DFT results

formula & symmetry & system & method & remark & result \\
\hline
magnesium gold zinc selenide (MgAuZn2Se4) & I-42m & +2.4% biaxial strain parallel to (001), zero out-of-plane strain & PET-OMAD-S (machine-learned potential) & without LO-TO splitting & ω_max(Γ) 262 cm⁻¹ \\
Sc-La-Zn-In compound ScLaZnIn & F-43m & - & MS-PBEl & - & mean atomic volume 25 Å³/atom \\
ordered WSe0.25Te1.75 & Cm & - & rVV10 & - & mean atomic volume 26 Å³/atom \\
zinc indium gallium sulfide (ZnInGaS4) & I-4 & - & SOGGA & - & electron effective mass m* 0.19 m0 \\